Calculated properties

Calculations on an isolated pair of neutral Ne and Bi atoms (lowest electronic state found, spin-unrestricted) with scalar-relativistic r2SCAN yield a mean-square total spin ⟨S²⟩ at a distance of 2 Å of 3.75, a mean-square total spin ⟨S²⟩ at a distance of 2.2 Å of 3.75, a mean-square total spin ⟨S²⟩ at a distance of 2.4 Å of 3.75, a mean-square total spin ⟨S²⟩ at a distance of 2.6 Å of 3.75, a mean-square total spin ⟨S²⟩ at a distance of 2.8 Å of 3.75 and a mean-square total spin ⟨S²⟩ at a distance of 3 Å of 3.75. With B2GP-PLYP-D3(BJ)//ωB97X-D3(BJ), we obtain for gaseous MnMe(CO)4 (name: tetracarbonyl(methyl)manganese) (remark: not checked against measurements; spin-contaminated) an adiabatic electron affinity of 1.82 eV and a VDE (anion) of 2.09 eV. With transition-state theory on HSE06-D3(BJ)//r2SCAN+rVV10, we obtain for (tert-butyl)(dimethylamino)dimethylsilane adsorbed on amorphous Si3N4, surface groups: 4.3 NH2/nm² + 4.3 NH/nm² (in-plane cell area 1.16 nm²) (remark: not checked against measurements; one patch of a glass that a learned potential made; the slab has a lower form) an Arrhenius activation energy of molecular desorption at 250 °C of 0.66 eV, a log10 k_des (k_des in s⁻¹) for desorption of the intact molecule at 150 °C of 10.6, a log10 k_des (k_des in s⁻¹) for desorption of the intact molecule at 250 °C of 12.1 and a log10 k_des (k_des in s⁻¹) for desorption of the intact molecule at 350 °C of 13.1. With ωB97M-V//r2SCAN+rVV10, we obtain for the reaction GeH2(g) + H* → GeH3* (insertion in a surface bond) at a surface Si atom that is rebonded to a step on H/Si(001)-(2×1) with rebonded SB-type steps (in-plane supercell area 4.73 nm²) (remark: not checked against measurements) an activation energy from the adsorbed state of 0.45 eV, an apparent barrier referenced to separated reactants of -0.44 eV and a reverse barrier height E_b,rev of 1.56 eV. With harmonic transition-state theory on rev-vdW-DF2, we obtain for the reaction cyclo[C(CCH)CCHCHCHCH]* → cyclo[C(C)CCHCHCHCH]* + CH* on Mo(110) precovered with 10.7 O per nm² (slab cell with a surface area of 1.12 nm²) (remark: this method missed its lab check on clean surfaces' barriers; the layer has a lower arrangement that the search missed; the barrier may be too high, as the path starts above the reactants' lowest state; the layer rearranges into a higher form than its reference, and a lower one may exist) a base-10 logarithm of the per-site reverse rate constant in s⁻¹ at 300 °C and unit coverages of -0.9. Calculations on C migration by the interstitial mechanism in Cu (Fm-3m) (path: the lowest for long-range travel) with RPBE yield a migration barrier of 1.05 eV. Calculations on an isolated pair of neutral Cu and Lu atoms (lowest electronic state found, classical scattering by the repulsive part of the potential, by centre-of-mass energy) with scalar-relativistic ωB97M-V (remark: not checked against measurements) yield a momentum-transfer cross section at 100 eV of 4.10 Å², a momentum-transfer cross section at 300 eV of 2.66 Å², a momentum-transfer cross section at 1000 eV of 1.55 Å² and a momentum-transfer cross section at 3000 eV of 0.874 Å². Calculations on a Br atom (in AlBr2; bonded to Al; accepting 3 H bonds from N; one of 2 alike) of the adsorbed product of the step N-H* + AlBr3 → N-AlBr2* + HBr on AlN(10-10) with one NH2 on each surface Al atom and one H on each surface N atom (areal coverage of 1.08 per square nanometer) with HSE06 ΔSCF on r2SCAN+rVV10 geometries (remark: its lab check passed, but had no case like this; the product may have lower forms) yield a Br 3d5/2 BE (vs. E_vac of the adsorbate-free surface, one-point calibration to experiment) of 73.23 eV. With HSE06 on r2SCAN geometries, we obtain for an O atom (bonded to 2 Ga and 2 Zn; 2.92 Å from the defect) at an O vacancy holding two H (charge +2; as one H on metal and a hydroxyl; the missing O was bonded to 1 In, 1 Ga and 2 Zn; nearest metals Ga at 1.7 Å, Zn at 2.1 Å, Zn at 2.3 Å, In at 2.8 Å and Ga at 3.5 Å) in In-Ga-Zn oxide (amorphous, 1:3:2 metal atomic ratio) (remark: such values missed their lab check; a learned potential made the glass) a ¹⁷O quadrupole coupling C_Q (eQV_zz/h) of 3.05 MHz. With PBEsol on r2SCAN+rVV10 geometries, we obtain for perovskite-type SrTiO3 in which zirconium replaces 1 of the titanium atoms in 4 formula units (P1 phase, (001) film, biaxial strain of +3%, a ≤ b in pseudocubic notation) (remark: not checked against measurements; for one orientation of the dopants; its symmetry isn't settled) an a-axis Born effective charge averaged over the Ti atoms of 5.63 e, a mean titanium dynamical effective charge along the b axis of 5.63 e, an average Born effective charge of Ti along the c axis of 6.70 e, an a-axis Born effective charge averaged over the O atoms of -2.79 e, a mean oxygen dynamical effective charge along the b axis of -2.79 e and an average Born effective charge of O along the c axis of -3.03 e. With HSE06 on r2SCAN geometries, we obtain for an H atom (neighbours Zn at 1.62 Å (which has 3 O), Zn at 1.74 Å (3 O); nearest O at 2.55 and 2.61 Å; H at 2.19 Å) at an O vacancy holding two H (charge 0; as two H on metals; the missing O was bonded to 1 In, 1 Ga and 2 Zn; nearest metals Ga at 1.9 Å, Zn at 2.1 Å, Zn at 2.1 Å, In at 2.4 Å and Zn at 3.3 Å) in In-Ga-Zn oxide (amorphous, 2:1:3 metal atomic ratio) (remark: such values missed their lab check, which had only other elements; a learned potential made the glass) a quadrupolar coupling C_Q(²H) of 0.084 MHz and a quadrupolar asymmetry parameter η_Q of 0.10. With r²SCAN, we obtain for a Zn atom (bonded to 4 O; 3.63 Å from the defect) at an O vacancy (charge +2; the missing O was bonded to 1 Ga and 2 Zn; nearest metals Zn at 2.0 Å, Ga at 2.0 Å, Zn at 2.5 Å, Zn at 3.2 Å and Ga at 3.2 Å) in a-GaZnO (Ga:Zn = 1:5) (remark: not checked against measurements; a learned potential made the glass; without the cell's charged background, about 0.2 eV higher per unit of positive charge; with the core hole its sign may differ) a Zn 1s XPS binding energy shift (initial-state approximation) referenced to the mean of all Zn sites in the defect-free film of 0.00 eV and an initial-state Zn 1s core-level binding energy shift relative to the same atom in the defect-free structure of 0.34 eV. With rev-vdW-DF2, we obtain for the band of the Hf-O stretch of OH bonded to Hf (mixed with the motion of the slab's own bonds; the highest in wavenumber of 3 such; one mode per cell) at the reacting site before the step Hf-O-H* + HfCl4 → Hf-O-HfCl3* + HCl (earlier: HfCl4 binds at O-H and loses Cl as HCl, then H2O replaces the grafted group's Cl with OH, releasing HCl (three times)) on SiO2(101) (α-cristobalite, 4.9 single silanols/nm²) (1.6 nm² per periodic cell) (remark: such values missed their lab check in r2SCAN+rVV10; less sure, as it couples to atoms that were held) a harm. freq. of 682 1/cm. Calculations on the 4H polytype of SiC (P6₃mc) with arsenic substituted for 2.08% of its silicon atoms (1.0×10²¹ dopants per cm³) (dopants: neutral and periodic, site: quasi-cubic, neighbors: 4 C, lattice: undoped r2SCAN, site symmetry: 3m, SOC: off) with r²SCAN (remark: the same calculation in HSE06 missed its lab check; another form is close in energy, and other methods may prefer it) yield a computed ΔE_g on doping (host-like band edges) of -0.023 eV. Calculations on the decomposition of surface-bound CH3CH2OH to surface-bound CH3CH2O and hydrogen adatom on W(110) with optB88-vdW//rev-vdW-DF2 (remark: not checked against measurements) yield a reaction energy relative to isolated adsorbed species, without coadsorbate interactions of -1.50 eV. With r²SCAN, we obtain for GaPdLi2 (F-43m) (remark: not checked against measurements) a ρ₀λ product (constant mean free path approximation) of 8.27 ×10⁻¹⁶ Ω m². With r2SCAN+rVV10, we obtain for a top Cu atom (originally bonded to 1 O) carrying 1 acnac (the surface has 1 H on its O atoms; acnac = 4-iminopent-2-en-2-olate) on clean (111) surface of Cu2O (1.24 nm² slab cell) (remark: its electronic state is in doubt) a Cu Bader charge of 0.83 e, a net Bader charge of all ligands of -0.53 e, a Cu atom outward displacement of 0.55 angstrom, a d_min(Cu–surface) of 1.91 angstrom and a number of bonds still linking the Cu atom to the surface of 1. With scalar-relativistic r2SCAN, we obtain for the calcium–manganese neutral-atom pair in isolation (lowest-energy state found, separate α and β spatial orbitals) a net number of unpaired spins at a separation of 0.2 Å of 1, a net number of unpaired spins at a separation of 0.25 Å of 1, a net number of unpaired spins at a separation of 0.3 Å of 1, a net number of unpaired spins at a separation of 0.35 Å of 1, a net number of unpaired spins at a separation of 0.4 Å of 1 and a net number of unpaired spins at a separation of 0.45 Å of 1. With r2SCAN+rVV10//rev-vdW-DF2, we obtain for Co(CO)(NO)(ads) on CoSi2(111) with Si termination (remark: the same calculation in rev-vdW-DF2 missed its lab check) a ΔE_f (vs. Co(s), CH4(g), H2O(g), NH3(g), H2(g)) of 3.70 eV. With optB88-vdW//rev-vdW-DF2, we obtain for cyclo[C(CH2CH3)(SiI)CHCHCHCH] adsorbed on the Ni-terminated (100) surface of δ-Ni2Si (lattice axes b < a < c) (remark: the same calculation in rev-vdW-DF2 missed its lab check) a formation energy relative to CH4(g), SiH4(g), HI(g) and H2(g) of 3.87 eV. With r²SCAN, we obtain for polar orthorhombic (Pca21) ZrO2 with Sr on 3.12% of the cation sites and compensating vacancies on 1.56% of the O sites ((111) film at +1% biaxial strain, one quasi-random Zr31SrO63 cell, single domain, axis 1 the long one and 3 along the polarization as counted from fluorite) (remark: not checked against measurements) an e33 of -1.31 C/m², an e31 of -2.09 C/m², an e32 of -1.98 C/m², an e15 of -0.39 C/m² and an e24 of 0.64 C/m². With r2SCAN-D4//PBE0-D3(BJ), we obtain for the gas-phase reaction SiCl3CH3 → SiCl2CH2 + HCl (remark: the same calculation in ωB97M-V missed its lab check on main-group barriers; the saddle lies below the separated products) an enthalpy barrier at 298 K for one step of 324.7 kJ/mol. Calculations on CO precursor or reactant on a fluorinated α-Al2O3(0001) surface with 15.3 bridging fluorine atoms per nm² (adsorbed without dissociation, 0.73/nm²) with r2SCAN+rVV10 yield an energy cost of deforming the surface to its adsorbed geometry of 0.00 eV, an adsorbate strain energy (distortion/interaction analysis) of 0.00 eV, an adsorbate-surface interaction energy relative to the deformed fragments of -0.11 eV, a nonlocal correlation contribution to the adsorption energy (dispersion) of -0.08 eV, an adsorption ΔZPE of 0.01 eV and an ω_max of the adsorbate (harmonic) of 2193 1/cm. Calculations on an O atom (bonded to 4 In; 3.25 Å from the defect) at an O vacancy (charge 0; the missing O was bonded to 2 In and 2 Zn; nearest metals In at 1.6 Å, In at 1.9 Å, Zn at 2.4 Å, Zn at 3.1 Å and Ga at 3.6 Å) in low-density non-crystalline InGaZnO4 (mass density 5.53 g/cm³) with HSE06 on r2SCAN geometries (remark: such values missed their lab check; a learned potential made the glass) yield a ¹⁷O quadrupole coupling C_Q (eQV_zz/h) of -1.24 MHz. With GGA-PBEsol, we obtain for randomly located aluminum vacancy defects (V_Al) in Al3Ta (tantalum trialuminide) (I4/mmm) (tetragonal D022, Al-site defect fraction 8%, equivalent to 6.2 in every 100 lattice sites) an RMS atomic displacement from lattice sites of 0.09 angstrom and a largest principal strain against the perfect crystal at equal volume (in any cell, uncertain by up to 2 points) of 2.1 %. Calculations on a substrate-free TiO2 film (tetragonal rutile, P42/mnm) with (100) orientation and 6 layers of cations (pristine surface) with HSE06 on r2SCAN+rVV10 geometries (remark: this method missed its lab check; the k-mesh can miss a band edge) yield an ionization energy (IE) from the bulk VBM to the mean vacuum level of the two faces of 8.44 eV. Calculations on gaseous InMe2(nPr) with PBE0-D3(BJ) yield a μ of 0.28 D, an orbital energy of the HOMO of -6.61 eV, a computed frontier orbital energy gap of 5.76 eV, a zero-point vibrational correction of 427.9 kJ/mol, a S° at T = 298 K of 445 J/(mol K) and a strongest infrared absorption peak, harmonic wavenumber of 733 1/cm. Calculations on SiCl-covered Ni(111) (slab cell with a surface area of 0.85 nm²) with optB88-vdW//rev-vdW-DF2 (remark: not checked against measurements; a forced packing, past saturation; lies above a mixture of thinner and denser layers in rev-vdW-DF2) yield an average formation energy ΔE_form per adsorbed species at 11.8 adsorbates/nm², with gaseous SiH4, HCl and H2 as references of -1.23 eV. With r2SCAN+rVV10, we obtain for SiH2(NHtBu)2 adsorbed on bare monoclinic HfO2(-111) (adsorbed without dissociation, 0.76/nm²) (remark: at best metastable, as a reacted form is lower in r2SCAN+rVV10) a d_min(N_ads-Hf_surf) of 2.42 angstrom, a d_min(H_ads-Hf_surf) of 2.06 angstrom, a d_min(Si_ads-O_surf) of 1.74 angstrom, a shortest H···O hydrogen-bond distance (adsorbate N-H donor) of 2.24 angstrom, a maximum change in Si–H bond length upon adsorption of 0.195 angstrom and a maximum change in Si–N bond length upon adsorption of 0.136 angstrom. Calculations on the gas-phase reaction Sn(OMe)4 + NH3 → Sn(NH2)(OMe)3 + MeOH with ωB97M(2)//PBE0-D3(BJ) (remark: not checked against measurements; the saddle lies below the separated products; the reactants first form a complex; the barrier from the reactants' complex may be much higher) yield a one-step activation enthalpy at 298 K relative to the separated reactants of 3.2 kJ/mol. Calculations on an O atom (bonded to 3 In and 1 Ga; 3.72 Å from the defect) at interstitial H (charge -1; as a hydroxyl; nearest metals In at 2.6 Å, Ga at 2.6 Å, Ga at 2.8 Å, In at 2.8 Å and In at 3.1 Å) in In-Ga-Zn oxide (amorphous, 10:1:1 metal atomic ratio) with r²SCAN (remark: such values missed their lab check; a learned potential made the glass; it may ionize in a larger cell; metals trap two of the electrons, and in HSE06 such forms are almost never as stable as charge +1; includes a lasting rearrangement of the glass) yield a ¹⁷O quadrupole coupling C_Q (eQV_zz/h) of 2.22 MHz and a quadrupolar asymmetry parameter η_Q of 0.22. With ωB97M-V//ωB97X-D3(BJ), we obtain for gaseous Ir(NH3)⁻ (triplet, in loosely held pieces, anion of: ammineiridium) (remark: the singlet is spin-contaminated, so the true gap is probably about twice this) a relative electronic energy of the singlet (triplet = 0) of 0.45 eV.